Calculated properties

When As_Ga in the vicinity of the Al2O3/GaAs(001) (As-terminated) interface (in GaAs, 2.5 Å off interface 2, lower face (001) of GaAs terminated by As against Al2O3, bonded to 4 As) is calculated with HISS (remark: one site in one model; a metastable level in HSE06; the same calculation in HSE06 missed its lab check), the (+2/+1) charge transition level above the VBM of GaAs is 0.27 eV and the (+1/0) charge transition level above the VBM of GaAs is 0.36 eV.